(100)-oriented TiTaGe2Si2 surface (#5), slab thickness = 8.5 Å by PBE -> work function 4.41 eV
(010)-oriented titanium monosilicide surface (#65), slab thickness = 4.1 Å by PBEsol -> work function 3.70 eV
MnTiSe3 (R3m), sheet, 1 layer by LDA (remark: not the ground state; doubtful) -> work function 5.14 eV
(10-10)-oriented AuCu3Sn4 surface (#164), slab thickness = 10.8 Å by PBEsol -> work function 4.39 eV
(110)-oriented IrInBi surface (#216), slab thickness = 11.4 Å by PBEsol -> work function 4.38 eV
PtSn, (10-10)-oriented slab, roughly 7 Å in thickness, outermost Sn sites occupied by Pb by LDA -> work function 4.21 eV
NbWS4 (#8), isolated sheet, number of layers: 2 by rSCAN -> work function 6.15 eV
Ti3SnS8, bismuth substituting for titanium (BiTi) in a sheet, sublattice concentration 1/9 by PBEsol -> work function 6.32 eV
(100)-oriented TiMo surface (#65), slab thickness = 11.1 Å by PBE+D2 -> work function 3.69 eV
TaNbC2 (C2/m), (100) surface, 11.0 Å film by PBE -> work function 4.04 eV
(100)-oriented ZrTi5N6 surface (#12), slab thickness = 12.8 Å by r2SCAN+rVV10 -> work function 2.92 eV
(100)-oriented PdNi3 surface (#59), slab thickness = 4.1 Å by LDA -> work function 5.36 eV
TaPt3S8, sheet by WC -> work function 5.21 eV
RuNiGeSi (Pmn21), (010) surface, 5.5 Å film by r²SCAN -> work function 4.77 eV
(10-10)-oriented Hf3CN2 surface (#164), slab thickness = 8.3 Å by PBE -> work function 3.86 eV
(110)-oriented PtPdAuIn surface (#25), slab thickness = 7.1 Å by PBE -> work function 4.81 eV
(11-20)-oriented NiAs-type aluminum arsenide surface (#194), slab thickness = 9.4 Å by PBEsol -> work function 5.11 eV
NbSSe (R3m), sheet, 2 layers by LDA (remark: doubtful) -> work function 5.90 eV
(100)-oriented ordered Ga0.8Al0.2P surface (#82), slab thickness = 4.4 Å by PBE -> work function 4.32 eV
(0001)-oriented C40 vanadium disilicide surface (#180), slab thickness = 8.4 Å by r²SCAN (remark: doubtful) -> work function 4.07 eV; vs lab value: VSi2 (P6222): work function = 3.2 eV (298 K)
HfSTe (P3m1), sheet, 2 layers by LDA (remark: doubtful) -> work function 5.16 eV
Mn3Sn, (0001)-oriented slab, roughly 8 Å in thickness, outermost Mn sites occupied by Ti by PBEsol -> work function 4.37 eV
Cu3Sn, (0001)-oriented slab, roughly 8 Å in thickness, outermost Sn sites occupied by Rh by PBEsol -> work function 4.93 eV
NbO2, neutral O vacancy in a sheet, under +1% of biaxial strain in its plane, 36-atom cell by PBEsol (remark: doubtful) -> work function 6.79 eV